Cr on As's site in monoclinic As2Se3 (P21/c) (on the 4e site with 3 Se neighbours at a mean 2.42 Å) was studied in HSE06 (remark: a further charge may be stable; this method missed its lab check), where its lowest value of q among the stable charge states equals -1 e.
the reaction MoCl5* → MoCl4* + Cl* on Si-terminated tetragonal MoSi2(112) precovered with 3.2 N(CH3)2 per nm² (1.24 nm² cell) was studied in rev-vdW-DF2, where its Mo-Cl bond length in the transition state (breaking bond) equals 3.15 Å, its magnitude of the TS imaginary frequency with the slab atoms held fixed equals 47 cm⁻¹, its net QTAIM charge on the adsorbate in the transition state equals -1.38 e and its ZPE correction to the forward barrier equals -0.01 eV.
Within r2SCAN+rVV10, GeH₄ precursor or reactant on an unpassivated monoclinic HfO₂(001) surface (coverage 0.95 per nm², reacted: split into GeH3 (on O) and H (on Hf), 1 Ge-H bond opened) (remark: not checked against measurements; the surface is metastable, as it has a lower form; other products may be lower) is found to have an E_ads for reactive adsorption from the gas phase (negative if exothermic) of -1.04 eV.
Within HISS, Ta on Hf's site in HfZrO4 (Pc) (net spin 2 μB at charge -1 and 1 μB at charge -2) (remark: one charge is never the lowest (negative U)) is found to have a total mass-weighted distortion ΔQ (-1/-2) of 8.10 amu^½ Å and a maximum ionic displacement between the -1 and -2 charge states of 0.53 Å.
Within rev-vdW-DF2, an ordered monolayer of the thiol C12H23F3S (R-SH → RS* + ½ H2, R = 12,12,12-trifluorododecyl) on clean RuAl(110) surface (grafting density 3.99 molecules/nm², 1 per simulation cell) (remark: this kind of calculation missed its lab check; r2SCAN+rVV10's magnetism here may be an artefact; such changes were mostly too negative) is found to have a work-function modification Δϕ due to the coating of -0.03 eV.
Copper diffusion by exchange with a vacancy in rhodium silicide (RhSi) (Pnma) (substitutional on the Rh site, paired with a Rh vacancy, b < a < c setting) was studied in r2SCAN (remark: this method missed its lab check; an upper bound), where its diffusion activation energy at constant vacancy concentration equals 2.63 eV.
Within PBEsol on r2SCAN geometries, Ca on Ni's site in Ni2Si (Pnma) (the lowest of the inequivalent sites) (remark: not checked against measurements) is found to have a defect formation energy of dissolved Ca, chemical potentials fixed by bulk Ca and bulk Ni of 2.75 eV.
Within HSE06, the oxygen–titanium complex (Oᵢ–Ti_Zr) in monoclinic ZrO₂ (P2₁/c) (charge +1, spin 1/2, about C1 symmetry, nucleus: Zr with 8 O at 2.10 to 2.37 Å, 2.2 Å from the atom with the most spin) (remark: the isotropic part lacks core polarization) is found to have an axial hyperfine parameter b of ⁹¹Zr (defined by A∥ = a + 2b) of -0.26 MHz.
A substitutional technetium impurity at the aluminum site (Tc_Al) in α-Al₂O₃ (R-3c) (charge +3, spin 1/2, about C1 symmetry, nucleus: O with 1 Tc at 1.85 Å and 3 Al at 1.93 to 2.13 Å, 1.85 Å from the atom with the most spin) was studied in r2SCAN on HSE06 geometries (remark: in a test radical the isotropic part was over 25% off the all-electron value), where its ¹⁷O isotropic hyperfine coupling constant equals -11.8 MHz and its ¹⁷O anisotropic HFCC A_aniso (A∥ = A_iso + 2A_aniso) equals -18.3 MHz.
The band of the Si-O stretch of OH bonded to Si (2 modes per cell) at the reacting site after the step Al-O-H* + Hf(NMe2)4 → Al-O-Hf(NMe2)3* + HNMe2 (earlier: AlMe3 monomer binds at O-H and loses Me as CH4, then H2O replaces the grafted group's Me with OH, releasing CH4 (twice)) on hydroxylated α-cristobalite SiO₂(101) (single silanols, 4.9 OH/nm²) (slab model with a cell area of 1.6 nm²) was studied in r2SCAN+rVV10 (remark: the product may have lower forms), where its mean internuclear distance r of the bonds taking part in the stretch equals 1.614 Å and its axial component of the bond's Cartesian interatomic force constant equals 27.7 eV/Å².
An ordered substitutional alloy with Si occupying 1/16 of the W sites in W (Im-3m) (W₁₅Si cell in Pm-3m, no net charge) was studied in RPBE, where its mean a-axis lattice parameter in terms of the host cell equals 3.181 Å.
Within PBEsol on r2SCAN+rVV10 geometries, an MFM capacitor of tetragonal (P4mm) KNbO₃ (001) with its Co-terminated CoAl(001) top and bottom electrodes shorted (16 cation planes thick, ending in NbO2 below and KO above, CsCl-type CoAl strained to fit the film, abrupt single-domain model, polarized toward the top interface, reached by spontaneous reversal from the opposite polarity) (remark: the same calculation in HSE06 missed its lab check; sensitive to the k-mesh; carriers spilled into the film in r2SCAN+rVV10, so barriers and fields reflect a pinned band edge, not the interface) is found to have an electron injection barrier at the electrode from which the polarization points away of 0.26 eV, an electron barrier height for polarization directed toward the interface of -0.23 eV, a Schottky barrier for holes Φ_Bp (P away from the contact) of 1.29 eV and a hole barrier height for polarization directed toward the interface of 1.77 eV.